Computed values

Mg on Al's site next to a vacancy of Al in α-Al2O3 [R-3c] (charge -1, spin 1/2, about C1 symmetry) was studied in DD-PBE0 on HSE06 geometries (remark: the ground state is unsure), where its summed spin population Σρ(Al) equals -0.01 electrons, its summed spin population Σρ(Mg) equals 0.00 electrons and its summed spin population Σρ(O) equals 1.01 electrons.